Computed values

Compound  Space group  Method  Result
cubic Ba2ZnIn  No. 225  r2SCAN meta-GGA  atomic volume 37 Å³/atom
Rh4Zn3Si  R-3m  r2SCAN meta-GGA  minimum rhodium–silicon bond distance d_min 2.45 Å; minimum rhodium–zinc bond distance d_min 2.51 Å